BP (F-43m) with Ge on 3.12% of the B sites (1.3×10²¹ cm⁻³) (periodic array of neutral dopants, at the undoped r2SCAN lattice, no spin-orbit coupling) was studied in TASK on r2SCAN geometries (remark: not checked against measurements), where its Fermi level position with respect to the conduction band edge (EF − Ec) equals 0.288 eV.

Within HSE06 on r2SCAN geometries, an In atom (bonded to 5 O; 2.68 Å from the defect) at interstitial H (charge -1; as a hydroxyl; nearest metals In at 2.4 Å, In at 2.7 Å, In at 2.7 Å, In at 3.0 Å and Ga at 3.2 Å) in a-In–Ga–Zn–O with cation ratio In:Ga:Zn = 3:1:1 (remark: such values missed their lab check, which had only other elements; a learned potential made the glass; the structure isn't a minimum in HSE06; it may ionize in a larger cell; metals trap two of the electrons, and in HSE06 such forms are almost never as stable as charge +1) is found to have a ¹¹⁵In C_Q of 271 MHz.